Within SevenNet-l3i5 (machine-learned potential), GeSi3 (Cm) (-0.5% uniaxial strain along [100]) is found to have a strain energy Es of 0.185 meV per atom and a longitudinal stress in uniaxial tension (+) or compression (−) of -0.568 GPa. Within PBE+D3(BJ), tetragonal S2SeZn3 (I-4m2) is found to have a heat of formation of -0.82 eV atom⁻¹. trigonal MoSSe3V (P3m1) (-1% (0001) biaxial strain) was studied in PBE+D3(BJ), where its strain perpendicular to the (0001) plane equals 0.537 %. trigonal Cu2O4SiZn (P-3m1) was studied in DFT (PBEsol), where its heat of formation equals -1.07 eV atom⁻¹. Within SevenNet-0 (machine-learned potential), cubic sodium oxide (Na2O) (Pn-3m) (at the lattice parameters of Ag2O) (remark: without LO-TO splitting) is found to have a top zone-centre optical mode of 536 cm-1. orthorhombic Ga2ScTi (Pmm2) was studied in DFT (PBE) (remark: doubtful: it includes the strain energy of another functional's geometry), where its heat of formation equals -0.29 eV atom⁻¹. Within DFT (PBEsol), trigonal C3GeSn4 (P3m1) (-1.5% (11-20) biaxial strain) is found to have a strain perpendicular to the (11-20) plane of 1.691 %. PbHgTe2 (R3m) was studied in r2SCAN+D3(BJ), where its a equals 4.566 angstrom, its unit-cell edge length c equals 25.42 angstrom, its mass density equals 7.196 g/cc, its mean distance to the closest neighbouring atom equals 2.890 angstrom, its minimum first-shell distance around Hg equals 2.742 angstrom and its longest Hg bond length in the first coordination shell equals 3.049 angstrom. Within DFT (PBE), monoclinic LaNb2O8Y (C2) (applied [100]–[010] shear of +2.25%) is found to have a strain energy Es of 0.648 meV per atom and a τ of 0.664 GPa. Within DFT (PBE), tetragonal Hf3O8Zr (P-4m2) is found to have an a of 3.597 angstrom, a unit-cell edge length c of 10.48 angstrom, a mass density of 9.239 g/cc, a mean distance to the closest neighbouring atom of 2.068 angstrom and a minimum first-shell distance around Hf of 2.065 angstrom. In2GaAlN4 (Pm) was studied in DFT (PBE), where its volume per atom equals 13.6 Å³ per atom. Within DFT (PBE), tetragonal HfO6RuSr2 (P4/mmm) (-1.6% (100) biaxial strain) is found to have a mean biaxial stress (tension positive) of -5.298 GPa.